compound & symmetry & method & remark & energy of mixing ΔE_mix (reference states: SrTaIr and BaTaIr, both in space group P4/nmm) [meV/atom] \\
\hline
tetragonal BaSrTa2Ir2 & P4mm, no. 99 & vdW-DF-cx & doubtful: it includes the strain energy of another functional's geometry & 12.85 \\